Relaxed structures from a DFT study of CH3 adsorbed on Rh(111) precovered with 2.5 Me-amd per nm²

They can include metastable forms and reference structures, such as a clean host or a free molecule. Learned potentials proposed many of the starting structures, and made any amorphous part.

A slab (C17H39N8Rh100), relaxed in rev-vdW-DF2 with the first 50 atoms held:
164
Lattice="13.4753 0 0 -6.7377 11.67 0 0 0 25" pbc="T T F"
Rh 0 1.556 6
Rh 2.695 1.556 6
Rh 5.39 1.556 6
Rh 8.085 1.556 6
Rh 10.78 1.556 6
Rh -1.347 3.89 6
Rh 1.348 3.89 6
Rh 4.043 3.89 6
Rh 6.738 3.89 6
Rh 9.433 3.89 6
Rh -2.695 6.224 6
Rh 0 6.224 6
Rh 2.695 6.224 6
Rh 5.39 6.224 6
Rh 8.085 6.224 6
Rh -4.043 8.558 6
Rh -1.347 8.558 6
Rh 1.348 8.558 6
Rh 4.043 8.558 6
Rh 6.738 8.558 6
Rh -5.39 10.892 6
Rh -2.695 10.892 6
Rh 0 10.892 6
Rh 2.695 10.892 6
Rh 5.39 10.892 6
Rh 1.348 0.778 8.2
Rh 4.043 0.778 8.2
Rh 6.738 0.778 8.2
Rh 9.433 0.778 8.2
Rh 12.128 0.778 8.2
Rh 0 3.112 8.2
Rh 2.695 3.112 8.2
Rh 5.39 3.112 8.2
Rh 8.085 3.112 8.2
Rh 10.78 3.112 8.2
Rh -1.347 5.446 8.2
Rh 1.348 5.446 8.2
Rh 4.043 5.446 8.2
Rh 6.738 5.446 8.2
Rh 9.433 5.446 8.2
Rh -2.695 7.78 8.2
Rh 0 7.78 8.2
Rh 2.695 7.78 8.2
Rh 5.39 7.78 8.2
Rh 8.085 7.78 8.2
Rh -4.043 10.114 8.2
Rh -1.347 10.114 8.2
Rh 1.348 10.114 8.2
Rh 4.043 10.114 8.2
Rh 6.738 10.114 8.2
Rh 1.349 2.337 10.341
Rh 8.09 4.668 10.339
Rh -0.004 9.331 10.345
Rh 5.39 9.338 10.343
Rh 2.698 0.001 10.376
Rh 8.084 -0.001 10.377
Rh -1.355 2.349 10.379
Rh 4.047 2.348 10.375
Rh 6.749 2.323 10.371
Rh 9.423 2.333 10.374
Rh -2.679 4.669 10.398
Rh 0 4.671 10.369
Rh 2.709 4.661 10.366
Rh 5.392 4.665 10.373
Rh -4.032 7.003 10.363
Rh -1.339 6.986 10.399
Rh 1.343 6.992 10.377
Rh 4.054 6.997 10.373
Rh 6.726 6.995 10.379
Rh -5.389 9.349 10.383
Rh -2.695 9.343 10.37
Rh 2.692 9.349 10.374
Rh -6.726 11.668 10.373
Rh -1.359 11.665 10.372
Rh 4.032 11.668 10.378
Rh 0.008 1.563 12.504
Rh 2.694 1.575 12.507
Rh 5.391 1.554 12.501
Rh 10.804 1.565 12.506
Rh 1.363 3.876 12.495
Rh 6.756 3.882 12.498
Rh 9.423 3.897 12.513
Rh 2.686 6.24 12.5
Rh 8.071 6.209 12.502
Rh -4.064 8.54 12.508
Rh -1.338 8.561 12.507
Rh 1.34 8.564 12.506
Rh 4.042 8.563 12.507
Rh 6.725 8.561 12.515
Rh -0.015 10.88 12.504
Rh 5.396 10.89 12.508
Rh 8.097 1.55 12.645
Rh -1.341 3.899 12.641
Rh 4.044 3.896 12.642
Rh 0.002 6.217 12.642
Rh -2.699 10.884 12.636
Rh 5.379 6.22 12.654
Rh -2.748 6.256 12.654
Rh -5.379 10.893 12.656
Rh 2.698 10.902 12.652
N 8.172 1.406 14.689
N -1.168 3.999 14.677
N 4.099 4.042 14.686
N 0.121 5.941 14.669
N 5.309 6.036 14.693
C -3.124 6.709 14.674
N -2.842 10.835 14.678
N -5.173 10.928 14.696
N 2.607 11.059 14.696
H 2.733 2.46 14.799
H 10.838 2.523 14.831
H 6.848 3.02 14.794
H -3.839 7.538 14.834
H 0.945 7.852 14.842
H 6.131 7.952 14.824
H 3.417 9.134 14.812
H -0.761 11.034 14.796
H 6.26 11.342 14.82
H 9.942 5.794 15.134
H -2.154 6.975 15.119
C 8.815 0.434 15.343
C -0.399 4.889 15.311
C 4.78 4.991 15.338
C -4.005 10.797 15.336
C 3.464 2.972 15.449
C 0.89 6.92 15.43
C -1.602 10.719 15.438
C 7.543 2.476 15.457
C 11.621 2.979 15.46
C 5.988 7.069 15.469
C 3.218 9.99 15.48
C 7.079 11.022 15.485
H 1.933 6.587 15.607
H -1.176 2.164 15.779
H 4.193 2.207 15.782
H 8.277 3.213 15.836
H 6.992 6.747 15.807
H -1.402 9.676 15.755
H 6.785 10.051 15.927
H 4.185 10.29 15.924
H 0.427 0.101 16.294
H 6.953 2.085 16.307
H 2.912 3.354 16.327
H 5.395 7.388 16.346
H 2.55 9.634 16.286
H -1.599 11.373 16.329
H 11.127 3.406 16.353
H 0.417 7.164 16.398
C -0.107 4.7 16.785
C 4.97 4.883 16.838
C -3.99 10.595 16.837
C 8.952 0.516 16.85
H 0.897 5.066 17.032
H -0.158 3.642 17.064
H 5.954 5.268 17.132
H -3.196 9.894 17.123
H 9.882 0.044 17.187
H 8.959 1.557 17.191
H 4.901 3.843 17.175
H -4.941 10.191 17.198
H 8.116 0.002 17.356
H -0.829 5.251 17.411
H 4.21 5.467 17.384
H -3.803 11.545 17.368

A slab (C17H39N8Rh100), relaxed in rev-vdW-DF2 with the first 50 atoms held:
164
Lattice="13.4753 0 0 -6.7377 11.67 0 0 0 25" pbc="T T F"
Rh 0 1.556 6
Rh 2.695 1.556 6
Rh 5.39 1.556 6
Rh 8.085 1.556 6
Rh 10.78 1.556 6
Rh -1.347 3.89 6
Rh 1.348 3.89 6
Rh 4.043 3.89 6
Rh 6.738 3.89 6
Rh 9.433 3.89 6
Rh -2.695 6.224 6
Rh 0 6.224 6
Rh 2.695 6.224 6
Rh 5.39 6.224 6
Rh 8.085 6.224 6
Rh -4.043 8.558 6
Rh -1.347 8.558 6
Rh 1.348 8.558 6
Rh 4.043 8.558 6
Rh 6.738 8.558 6
Rh -5.39 10.892 6
Rh -2.695 10.892 6
Rh 0 10.892 6
Rh 2.695 10.892 6
Rh 5.39 10.892 6
Rh 1.348 0.778 8.2
Rh 4.043 0.778 8.2
Rh 6.738 0.778 8.2
Rh 9.433 0.778 8.2
Rh 12.128 0.778 8.2
Rh 0 3.112 8.2
Rh 2.695 3.112 8.2
Rh 5.39 3.112 8.2
Rh 8.085 3.112 8.2
Rh 10.78 3.112 8.2
Rh -1.347 5.446 8.2
Rh 1.348 5.446 8.2
Rh 4.043 5.446 8.2
Rh 6.738 5.446 8.2
Rh 9.433 5.446 8.2
Rh -2.695 7.78 8.2
Rh 0 7.78 8.2
Rh 2.695 7.78 8.2
Rh 5.39 7.78 8.2
Rh 8.085 7.78 8.2
Rh -4.043 10.114 8.2
Rh -1.347 10.114 8.2
Rh 1.348 10.114 8.2
Rh 4.043 10.114 8.2
Rh 6.738 10.114 8.2
Rh 1.349 2.335 10.34
Rh 8.088 4.667 10.341
Rh 5.393 9.336 10.344
Rh 2.698 0.003 10.37
Rh -1.352 2.346 10.379
Rh 6.749 2.323 10.37
Rh 9.421 2.327 10.371
Rh 4.047 2.351 10.374
Rh -2.68 4.666 10.389
Rh 0.003 4.668 10.369
Rh 2.709 4.661 10.366
Rh 5.392 4.666 10.374
Rh -4.038 7.007 10.354
Rh -1.333 6.992 10.377
Rh 1.346 6.993 10.374
Rh 4.054 6.997 10.372
Rh 6.725 6.995 10.376
Rh -5.382 9.346 10.396
Rh -0.014 9.329 10.366
Rh 2.69 9.348 10.373
Rh -2.696 9.35 10.378
Rh -6.722 11.663 10.376
Rh -1.359 11.667 10.373
Rh 1.345 11.666 10.375
Rh 4.032 11.665 10.378
Rh 0.008 1.56 12.509
Rh 2.691 1.579 12.502
Rh 5.393 1.562 12.501
Rh 10.804 1.563 12.505
Rh 1.36 3.876 12.497
Rh 6.755 3.883 12.498
Rh 9.423 3.896 12.51
Rh 2.688 6.24 12.5
Rh 8.066 6.198 12.508
Rh -1.338 8.557 12.548
Rh 1.345 8.562 12.506
Rh 4.041 8.565 12.507
Rh 6.728 8.556 12.512
Rh -0.015 10.882 12.505
Rh 5.395 10.89 12.508
Rh 8.096 1.551 12.644
Rh -1.342 3.892 12.641
Rh 4.043 3.9 12.645
Rh -2.726 6.212 12.554
Rh 0.02 6.206 12.634
Rh -4.069 8.532 12.551
Rh -5.381 10.896 12.647
Rh -2.697 10.919 12.633
Rh 5.38 6.223 12.653
Rh 2.697 10.903 12.656
C -2.742 7.736 14.225
H -1.833 8.252 14.625
N 8.171 1.419 14.689
N -1.248 4.053 14.681
N 4.075 4.075 14.689
N 0.053 5.988 14.674
N 5.306 6.057 14.692
H -2.739 6.703 14.656
H -3.632 8.264 14.652
N -5.17 10.929 14.691
N -2.838 10.983 14.682
N 2.59 11.063 14.701
H 2.703 2.5 14.796
H 10.764 2.572 14.831
H 6.844 3.031 14.795
H 0.898 7.891 14.836
H 6.149 7.965 14.816
H 3.382 9.131 14.823
H 6.241 10.647 14.819
H -0.761 10.728 14.777
C 8.807 0.443 15.346
C -0.482 4.946 15.319
C 4.754 5.026 15.341
C -4.002 11.038 15.335
C 7.563 2.507 15.448
C 0.826 6.964 15.431
C -1.596 11.002 15.447
C 3.401 3.037 15.461
C 11.549 3.025 15.46
C 5.987 7.088 15.466
C 3.183 9.987 15.489
C 7.077 10.938 15.476
H 1.865 6.622 15.616
H 5.374 0.337 15.849
H -1.242 2.208 15.764
H 8.308 3.257 15.78
H 6.984 6.757 15.817
H 0.103 0.276 15.872
H 4.111 2.29 15.864
H 4.148 10.279 15.946
H 7.004 2.14 16.329
H 2.807 3.454 16.296
H 5.39 7.423 16.334
H 2.504 9.636 16.289
H 7.112 10.222 16.318
H -1.605 10.273 16.279
H 11.06 3.44 16.361
H 0.35 7.222 16.394
C -0.202 4.764 16.797
C 4.913 4.937 16.845
C -4.016 11.23 16.838
C 8.951 0.528 16.852
H 0.8 5.13 17.049
H 1.898 0.221 17.136
H -0.256 3.706 17.079
H 3.656 0.001 17.198
H 9.887 0.065 17.183
H 8.949 1.569 17.194
H 4.815 3.905 17.198
H 5.899 5.308 17.153
H 8.124 0.005 17.363
H -0.926 5.315 17.42
H 4.154 5.545 17.366
H -4.16 10.269 17.361

A slab (C17H39N8Rh100), relaxed in rev-vdW-DF2 with the first 50 atoms held:
164
Lattice="13.4753 0 0 -6.7377 11.67 0 0 0 25" pbc="T T F"
Rh 0 1.556 6
Rh 2.695 1.556 6
Rh 5.39 1.556 6
Rh 8.085 1.556 6
Rh 10.78 1.556 6
Rh -1.347 3.89 6
Rh 1.348 3.89 6
Rh 4.043 3.89 6
Rh 6.738 3.89 6
Rh 9.433 3.89 6
Rh -2.695 6.224 6
Rh 0 6.224 6
Rh 2.695 6.224 6
Rh 5.39 6.224 6
Rh 8.085 6.224 6
Rh -4.043 8.558 6
Rh -1.347 8.558 6
Rh 1.348 8.558 6
Rh 4.043 8.558 6
Rh 6.738 8.558 6
Rh -5.39 10.892 6
Rh -2.695 10.892 6
Rh 0 10.892 6
Rh 2.695 10.892 6
Rh 5.39 10.892 6
Rh 1.348 0.778 8.2
Rh 4.043 0.778 8.2
Rh 6.738 0.778 8.2
Rh 9.433 0.778 8.2
Rh 12.128 0.778 8.2
Rh 0 3.112 8.2
Rh 2.695 3.112 8.2
Rh 5.39 3.112 8.2
Rh 8.085 3.112 8.2
Rh 10.78 3.112 8.2
Rh -1.347 5.446 8.2
Rh 1.348 5.446 8.2
Rh 4.043 5.446 8.2
Rh 6.738 5.446 8.2
Rh 9.433 5.446 8.2
Rh -2.695 7.78 8.2
Rh 0 7.78 8.2
Rh 2.695 7.78 8.2
Rh 5.39 7.78 8.2
Rh 8.085 7.78 8.2
Rh -4.043 10.114 8.2
Rh -1.347 10.114 8.2
Rh 1.348 10.114 8.2
Rh 4.043 10.114 8.2
Rh 6.738 10.114 8.2
Rh 0 0.001 10.343
Rh 8.084 -0.001 10.34
Rh 2.696 4.67 10.34
Rh 2.694 0.011 10.376
Rh 5.389 0.013 10.369
Rh 10.779 0.013 10.375
Rh 1.361 2.324 10.373
Rh 4.044 2.336 10.371
Rh 6.722 2.33 10.374
Rh 9.431 2.332 10.373
Rh 12.114 2.335 10.397
Rh -0.007 4.669 10.352
Rh 5.393 4.684 10.375
Rh 8.095 4.658 10.37
Rh 10.769 4.659 10.379
Rh -4.029 6.992 10.366
Rh -1.346 7.018 10.381
Rh 1.34 7.015 10.39
Rh 4.056 6.994 10.369
Rh 6.743 6.997 10.375
Rh -2.684 9.338 10.373
Rh 0.001 9.339 10.367
Rh 2.687 9.325 10.377
Rh 5.403 9.328 10.373
Rh 8.076 9.324 10.379
Rh 0.009 1.546 12.507
Rh 8.067 1.542 12.502
Rh -1.314 3.88 12.549
Rh 1.377 3.886 12.504
Rh 4.04 3.911 12.504
Rh 6.732 3.89 12.502
Rh 2.694 6.213 12.506
Rh 8.1 6.219 12.5
Rh -4.045 8.553 12.507
Rh 4.026 8.579 12.502
Rh -5.394 10.89 12.514
Rh -2.707 10.876 12.502
Rh 0.007 10.91 12.498
Rh 2.685 10.898 12.508
Rh 5.388 10.896 12.506
Rh 5.384 1.55 12.64
Rh 9.415 3.868 12.639
Rh -2.701 6.229 12.559
Rh 0.025 6.202 12.553
Rh 5.39 6.233 12.644
Rh -1.339 8.588 12.638
Rh 1.343 8.561 12.637
Rh 2.705 1.55 12.651
Rh 10.776 1.562 12.651
Rh 6.729 8.557 12.66
C -1.293 5.442 14.221
H -1.301 4.407 14.647
H -2.196 5.97 14.624
N 5.221 1.489 14.685
N 2.892 1.608 14.69
N 10.652 1.712 14.697
N 9.423 3.696 14.687
H -0.402 5.965 14.654
N 5.451 6.375 14.688
N 6.615 8.398 14.703
N 1.169 8.572 14.679
N -1.157 8.726 14.677
H 7.26 1.025 14.787
H 0.813 1.457 14.816
H 4.156 4.734 14.786
H 8.099 5.312 14.781
H 3.19 8.059 14.823
H -3.228 8.515 14.84
H 7.427 10.322 14.815
H 4.789 11.485 14.794
C 4.062 1.625 15.338
C 10.061 2.722 15.345
C 6.08 7.355 15.347
C 0.015 8.785 15.319
C -2.387 8.91 15.437
C 11.25 0.634 15.479
C 6.457 1.384 15.454
C 1.663 1.724 15.466
C 8.75 4.734 15.459
C 4.827 5.301 15.454
C 2.405 8.511 15.451
C 7.194 9.482 15.491
H -2.605 9.98 15.628
H 2.762 9.517 15.748
H 1.487 2.76 15.818
H 6.782 2.362 15.857
H 5.572 4.586 15.853
H 9.46 5.448 15.922
H 12.171 0.95 16.003
H 8.142 9.186 15.981
H 10.542 0.217 16.221
H 6.372 0.661 16.287
H 1.649 1.04 16.334
H 8.11 4.313 16.257
H 4.212 5.684 16.289
H 6.496 9.856 16.263
H 2.299 7.883 16.355
H -2.374 8.364 16.398
C 4.062 1.81 16.842
C 0.036 9.112 16.799
C 10.108 2.769 16.859
C 6.183 7.283 16.857
H 3.281 2.519 17.144
H 0.976 9.599 17.079
H -0.786 9.791 17.058
H 5.023 2.194 17.2
H 10.167 3.803 17.218
H 6.228 6.243 17.2
H 7.08 7.798 17.219
H 10.973 2.225 17.252
H 9.2 2.316 17.296
H 5.31 7.755 17.338
H 3.863 0.858 17.363
H -0.072 8.206 17.418

A slab (C17H39N8Rh100), relaxed in rev-vdW-DF2 with the first 50 atoms held:
164
Lattice="13.4753 0 0 -6.7377 11.67 0 0 0 25" pbc="T T F"
Rh 0 1.556 6
Rh 2.695 1.556 6
Rh 5.39 1.556 6
Rh 8.085 1.556 6
Rh 10.78 1.556 6
Rh -1.347 3.89 6
Rh 1.348 3.89 6
Rh 4.043 3.89 6
Rh 6.738 3.89 6
Rh 9.433 3.89 6
Rh -2.695 6.224 6
Rh 0 6.224 6
Rh 2.695 6.224 6
Rh 5.39 6.224 6
Rh 8.085 6.224 6
Rh -4.043 8.558 6
Rh -1.347 8.558 6
Rh 1.348 8.558 6
Rh 4.043 8.558 6
Rh 6.738 8.558 6
Rh -5.39 10.892 6
Rh -2.695 10.892 6
Rh 0 10.892 6
Rh 2.695 10.892 6
Rh 5.39 10.892 6
Rh 1.348 0.778 8.2
Rh 4.043 0.778 8.2
Rh 6.738 0.778 8.2
Rh 9.433 0.778 8.2
Rh 12.128 0.778 8.2
Rh 0 3.112 8.2
Rh 2.695 3.112 8.2
Rh 5.39 3.112 8.2
Rh 8.085 3.112 8.2
Rh 10.78 3.112 8.2
Rh -1.347 5.446 8.2
Rh 1.348 5.446 8.2
Rh 4.043 5.446 8.2
Rh 6.738 5.446 8.2
Rh 9.433 5.446 8.2
Rh -2.695 7.78 8.2
Rh 0 7.78 8.2
Rh 2.695 7.78 8.2
Rh 5.39 7.78 8.2
Rh 8.085 7.78 8.2
Rh -4.043 10.114 8.2
Rh -1.347 10.114 8.2
Rh 1.348 10.114 8.2
Rh 4.043 10.114 8.2
Rh 6.738 10.114 8.2
Rh 1.348 2.337 10.341
Rh 8.089 4.668 10.339
Rh -0.004 9.331 10.344
Rh 5.39 9.338 10.343
Rh 2.698 0.002 10.372
Rh 8.084 -0.001 10.376
Rh -1.355 2.349 10.38
Rh 4.047 2.349 10.375
Rh 6.749 2.323 10.371
Rh 9.423 2.333 10.374
Rh -2.679 4.669 10.396
Rh 0 4.671 10.37
Rh 2.708 4.661 10.366
Rh 5.392 4.666 10.373
Rh -4.032 7.003 10.364
Rh -1.339 6.986 10.397
Rh 1.342 6.992 10.376
Rh 4.054 6.996 10.373
Rh 6.725 6.995 10.378
Rh -5.387 9.348 10.384
Rh -2.696 9.344 10.37
Rh 2.692 9.349 10.373
Rh -6.724 11.667 10.376
Rh -1.361 11.664 10.375
Rh 4.032 11.668 10.377
Rh 0.007 1.564 12.508
Rh 2.693 1.574 12.505
Rh 5.39 1.554 12.504
Rh 10.804 1.564 12.506
Rh 1.362 3.876 12.496
Rh 6.755 3.882 12.498
Rh 9.421 3.898 12.511
Rh 2.685 6.24 12.5
Rh 8.069 6.207 12.502
Rh -4.066 8.538 12.513
Rh -1.337 8.561 12.504
Rh 1.34 8.563 12.505
Rh 4.04 8.563 12.507
Rh 6.724 8.56 12.512
Rh -0.016 10.881 12.504
Rh 5.396 10.891 12.508
Rh 8.097 1.55 12.644
Rh -1.344 3.899 12.639
Rh 4.043 3.897 12.643
Rh 0.002 6.216 12.643
Rh -2.748 6.257 12.649
Rh -2.698 10.886 12.637
Rh 5.378 6.221 12.654
Rh -5.382 10.894 12.654
Rh 2.697 10.902 12.653
N 8.168 1.407 14.689
N -1.199 4.014 14.676
N 4.094 4.052 14.687
N 0.113 5.939 14.671
N 5.307 6.045 14.693
C -3.13 6.774 14.652
N -2.845 10.838 14.68
N -5.177 10.92 14.692
N 2.595 11.055 14.697
H 2.726 2.473 14.801
H 10.777 2.567 14.825
H 6.858 3.033 14.791
H -3.809 7.639 14.797
H 0.959 7.841 14.844
H 6.128 7.962 14.823
H 3.406 9.13 14.811
H -0.785 10.464 14.759
H 6.217 10.789 14.809
H 9.889 5.888 15.124
H -2.154 7.007 15.104
C 8.801 0.429 15.344
C -0.424 4.896 15.313
C 4.775 5.001 15.339
C -4.004 10.927 15.338
C 0.892 6.91 15.431
C -1.607 10.735 15.446
C 7.548 2.483 15.455
C 3.455 2.987 15.452
C 11.563 3.011 15.459
C 5.982 7.08 15.47
C 3.19 9.978 15.483
C 7.073 10.974 15.48
H 1.931 6.564 15.609
H -1.253 2.183 15.785
H 4.183 2.223 15.792
H 8.289 3.214 15.833
H 6.985 6.759 15.812
H 5.411 0.026 15.92
H 0.176 0.299 15.939
H 4.147 10.276 15.953
H -1.66 9.948 16.221
H 6.955 2.101 16.305
H 2.902 3.373 16.328
H 11.072 3.452 16.346
H 5.386 7.402 16.343
H 2.506 9.613 16.271
H 7.051 10.205 16.274
H 0.421 7.159 16.399
C -0.143 4.709 16.789
C 4.961 4.893 16.839
C -4.001 11.034 16.849
C 8.922 0.503 16.853
H 0.867 5.055 17.039
H -0.219 3.653 17.073
H 5.934 5.297 17.14
H 1.925 0.014 17.198
H 9.841 0.018 17.199
H 8.938 1.542 17.199
H 4.911 3.85 17.171
H -3.057 11.443 17.221
H -4.146 10.043 17.314
H 1.336 11.668 17.346
H -0.856 5.277 17.41
H 4.184 5.457 17.383
